In experiments on AlF3 (R-3c), the density is 3.07 g/cm³ (288 to 298 K) and the cohesive energy is 2067.5 kJ/mol, or 5.3571 eV per atom (298.15 K, enthalpy of atomisation at 298 K). alpha-AlF3 (space group R-3c) was studied in DFT-r2SCAN, where its ρ_calc equals 3.24 g/cc, its formation energy with respect to competing phases equals -3833 meV atom⁻¹ and its E_coh equals 5.43 eV per atom.
In5Tl6AuCs8 (space group R-3c, No. 167) was studied in r2SCAN+rVV10, where its ρ_calc equals 5.96 g/cc, its formation energy with respect to competing phases equals -6 meV atom⁻¹ and its E_coh equals 2.15 eV per atom.
In the lab, PtCo (P4/mmm) shows a band gap of 0 eV (metallic, no gap). Within RPBE, L11 PtCo (compare: mixture) is found to have a bandgap computed using the RPBE functional of 0.00 eV.
AlMn6Si (space group P4/mmm, No. 123) was studied in DFT-r2SCAN, where its ρ_calc equals 6.30 g/cc, its formation energy with respect to competing phases equals 1 meV atom⁻¹, its E_coh equals 3.69 eV per atom and its DOS at the Fermi level equals 0.55 per eV per atom.